## gas-phase reaction Hf(CH3O)3Cp + HOSiH2OSiH2OH → Hf(OSiH2OSiH2OH)(CH3O)3 + CpH, second reactant: a molecular model of a pair of neighbouring silanols; surface modeled: silica
ωB97M-V//ωB97X-D3(BJ) results
remark: not checked against measurements; a proton relay through the neighboring OH wasn't searched, and can be far lower; another of the model's groups binds in the highest saddle, which may lie too low
activation enthalpy ΔH‡ at 298 K for the singlet pathway from isolated reactants: -10.1 kJ/mol

## gas-phase proton-transfer reaction Ga(CH3)3 + HCl → Ga(CH3)2Cl + CH4
PBE0-D3(BJ)//ωB97X-D3(BJ) results
remark: the same calculation in ωB97M-V missed its lab check on activation energies
activation enthalpy ΔH‡ at 298 K for the singlet pathway from isolated reactants: 2.6 kJ/mol